Computed values

When a Ga atom (bonded to 4 O at 1.81 to 1.88 Å) in a-InGaZnO4 (defect-free quenched configuration #4) is calculated with LAK on r²SCAN geometries (remark: such values missed their lab check; a learned potential made the glass; the sign means little, as η is near 1), the quadrupole interaction constant C_Q of the ⁷¹Ga nucleus is 15.8 MHz.